Computed values

compound & system & theory & remark & result \\
\hline
elementary step Mo(NH3)I* → Mo(NH3)* + I* on β-Mo2N(001) (Mo/N termination) & - & harmonic transition-state theory on RPBE//rev-vdW-DF2 & - & log10 of the forward rate constant in s⁻¹ at 200 °C 11.6; log10 of the forward rate constant in s⁻¹ at 300 °C 11.7; log10 of the forward rate constant in s⁻¹ at 400 °C 11.8; 300 °C reverse rate constant per site at unit coverages, log10(k/s⁻¹) 10.8 \\
reaction Ru(EtCp)2* → Ru(EtCp)* + (EtCp)* on Ru(10-15) precovered with 1.2 (EtCp) per nm² & slab area 1.69 × 10⁻¹⁴ cm² per cell & harmonic transition-state theory on r2SCAN+rVV10//rev-vdW-DF2 & the same calculation in rev-vdW-DF2 missed its lab check on clean surfaces' barriers; an adsorbed state may be short-lived; may be too fast, as any rise to the separated fragments isn't counted & log10 of the forward rate constant in s⁻¹ at 200 °C 12.8; log10 of the forward rate constant in s⁻¹ at 300 °C 12.8; log10 of the forward rate constant in s⁻¹ at 400 °C 12.8 \\
Br-transfer step from adsorbed AlHBr2 to the Mo(110) surface, AlHBr2* → AlHBr* + Br* & - & harmonic transition-state theory on r2SCAN+rVV10//rev-vdW-DF2 & the same calculation in rev-vdW-DF2 missed its lab check on barriers; the saddle is mainly another motion than the bond's breaking & log10 of the forward rate constant in s⁻¹ at 200 °C 12.4; log10 of the forward rate constant in s⁻¹ at 300 °C 12.3; log10 of the forward rate constant in s⁻¹ at 400 °C 12.3; common logarithm of the reaction probability per molecule striking the surface from the gas at 300 °C 0.0 \\
H-transfer step from adsorbed CCHCHCCHCHCH2CO to the Rh(211) surface, CCHCHCCHCHCH2CO* → CCHCHCCHCHCHCO* + H* & - & harmonic transition-state theory on rev-vdW-DF2 & this method missed its lab check on barriers & log10 of the forward rate constant in s⁻¹ at 200 °C 6.0; log10 of the forward rate constant in s⁻¹ at 300 °C 7.2; log10 of the forward rate constant in s⁻¹ at 400 °C 8.1; 300 °C reverse rate constant per site at unit coverages, log10(k/s⁻¹) 5.1 \\
H-transfer step from adsorbed CH2NHC to the Ir(111) surface, CH2NHC* → CHNHC* + H* & - & harmonic transition-state theory on RPBE//rev-vdW-DF2 & - & log10 of the forward rate constant in s⁻¹ at 200 °C 6.9; log10 of the forward rate constant in s⁻¹ at 300 °C 8.1; log10 of the forward rate constant in s⁻¹ at 400 °C 8.9; 300 °C reverse rate constant per site at unit coverages, log10(k/s⁻¹) 6.8 \\
the reaction SiClF2* → SiClF* + F* on Si-terminated NiSi2(111) & - & harmonic transition-state theory on RPBE//rev-vdW-DF2 & - & log10 of the forward rate constant in s⁻¹ at 200 °C 0.1; log10 of the forward rate constant in s⁻¹ at 300 °C 2.3; log10 of the forward rate constant in s⁻¹ at 400 °C 3.8; 300 °C reverse rate constant per site at unit coverages, log10(k/s⁻¹) 4.2 \\
elementary step SiCl3F* → SiCl2F* + Cl* on Si-terminated MoSi2(10-11) (hexagonal phase) & - & harmonic transition-state theory on RPBE//rev-vdW-DF2 & the reactant is unbound in this method, so this means little & log10 of the forward rate constant in s⁻¹ at 200 °C 1.6; log10 of the forward rate constant in s⁻¹ at 300 °C 3.4; log10 of the forward rate constant in s⁻¹ at 400 °C 4.7 \\